DFT results

Task: estimate the r²SCAN+rVV10//rev-vdW-DF2 result for the elementary step CH₂* + O* → CH* + OH* on Ru(0001) (remark: not checked against measurements).
Answer: reaction energy (each species adsorbed separately) 0.15 eV

Q: What does optB88-vdW//rev-vdW-DF2 give for the reaction MoH2Cp2* → MoHCp2* + H* on Mo(321) (remark: this method puts whole depositions too far uphill)?
A: The reaction energy (each species adsorbed separately) is -1.01 eV.